Computed values

| formula | theory | remark | thermochemical threshold energy at 0 K [eV] |
|---|---|---|---|
| the gas-phase ion-pair formation e⁻ + TiCp → Ti⁺ + Cp⁻ + e⁻ | r²SCAN-D4//ωB97X-D3(BJ) | not checked against measurements; a ground state's spin is unsure | 8.50 |
| electron-impact cracking of TeH(CF₃) gas to TeH⁺ + CF₃ + 2e⁻ | B2GP-PLYP-D3(BJ)//ωB97X-D3(BJ) | not checked against measurements | 11.06 |
| gas-phase ion-pair formation e⁻ + SnEtCl2 → SnEtCl⁺ + Cl⁻ + e⁻ | PBE0-D3(BJ)//ωB97X-D3(BJ) | not checked against measurements | 7.17 |
| gas-phase dissociative ionization e⁻ + ZnEt(OSiH3) → ZnEt + SiH3O⁺ (rearranged) + 2 e⁻ | PBE0-D3(BJ)//ωB97X-D3(BJ) | not checked against measurements | 10.71 |
| the gas-phase ion-pair formation e⁻ + Ti(OMe)3(SMe) → Ti(OMe)3⁺ + SMe⁻ + e⁻ | PBE0-D3(BJ)//ωB97X-D3(BJ) | not checked against measurements | 7.76 |
| electron-induced ion-pair dissociation of gaseous Ru(CO)₃(PH₃) into PH₃⁺ and Ru(CO)₃⁻ | PBE0-D3(BJ)//ωB97X-D3(BJ) | not checked against measurements | 9.53 |
| dissociative ionization of gaseous ZrF₂(OH) into ZrF(OH) + F⁺ + 2 e⁻ by electron impact | B2GP-PLYP-D3(BJ)//ωB97X-D3(BJ) | not checked against measurements; a ground state's spin is unsure | 24.32 |
| dissociative electron capture by gaseous BH₂(AsH₃) to form the BH₂⁻ anion and neutral AsH₃ | r²SCAN-D4//ωB97X-D3(BJ) | not checked against measurements; a ground state's spin is unsure; the neutral has a lower form | 0.73 |